{"formula": "Y2Sc2InN5", "sg": "C2/m, no. 12", "case": "neutral hydrogen interstitial, 30-atom cell, chemical potentials of the pure elements", "xc": "GGA-PBE", "defect formation enthalpy ΔH_f [eV]": 0.8}